DFT results

SrYGa4 in I-4m2, Sc substituting for Sr, 1 in 5 by HISS → density of states within about 0.4 eV of the Fermi level 0.392 states/eV per atom
PtNi$_{2}$Cu$_{3}$Al$_{6}$ in #99 by r2SCAN+rVV10 → density of states within about 0.4 eV of the Fermi level 0.244 states/eV per atom
Sc$_{4}$Ag$_{2}$InAl in #166, neutral Ag antisite on the Sc site (Ag$_{Sc}$) (next to 4 Ag, 3 Al, 1 In and 6 Sc), 32-site supercell by DFT-HSE06 → density of states within about 0.4 eV of the Fermi level 0.498 states/eV per atom
TiNiGe in #157 by DFT-r2SCAN → density of states within about 0.4 eV of the Fermi level 0.638 states/eV per atom
Cu3Au-type PtCu$_{3}$, substitutional Mo on the Pt site (Mo$_{Pt}$), 1 out of 8 by SCAN+rVV10 → density of states within about 0.4 eV of the Fermi level 0.504 states/eV per atom
SrLa$_{3}$Au$_{4}$ in #123 by MS0 → density of states within about 0.4 eV of the Fermi level 0.707 states/eV per atom
NbPd$_{8}$ in #139 by DFT-r2SCAN → density of states within about 0.4 eV of the Fermi level 0.773 states/eV per atom
YLu$_{2}$Sc$_{3}$Pd$_{6}$ in #71 by r2SCAN+D3(BJ)-ATM → density of states within about 0.4 eV of the Fermi level 0.595 states/eV per atom
Zr5Te4 in I4/m, Se substituting for Te, 1 in 12 by r2SCAN+SOC → density of states within about 0.4 eV of the Fermi level 0.632 states/eV per atom
V$_{5}$CuSi$_{2}$ in #115 by GAM (remark: doubtful: the average over energy may be far from the value at the Fermi level itself, and can even change the other way) → density of states within about 0.4 eV of the Fermi level 0.865 states/eV per atom
YZrN$_{2}$ in #123, substitutional In on the Y site (In$_{Y}$), 1 out of 8 by SCAN+rVV10 → density of states within about 0.4 eV of the Fermi level 0.215 states/eV per atom
CdI2-type zirconium(IV) telluride by rev-vdW-DF2 → density of states within about 0.4 eV of the Fermi level 0.305 states/eV per atom
MgAg$_{3}$Ga$_{3}$ in #148 by r2SCAN+D3(BJ) → density of states within about 0.4 eV of the Fermi level 0.227 states/eV per atom
WReSe$_{2}$S$_{2}$, 2D sheet by DFT-r2SCAN → density of states within about 0.4 eV of the Fermi level 0.399 states/eV per atom
ordered Hf$_{1.5}$Zr$_{0.5}$Rh in #99, substitutional Nb on the Zr site (Nb$_{Zr}$), 1 out of 4 by optB88-vdW → density of states within about 0.4 eV of the Fermi level 0.726 states/eV per atom
Au$_{2}$CuZn$_{4}$ in #166, neutral Cu antisite on the Zn site (Cu$_{Zn}$) (13-fold site), 28-site supercell by HISS (remark: doubtful) → density of states within about 0.4 eV of the Fermi level 0.192 states/eV per atom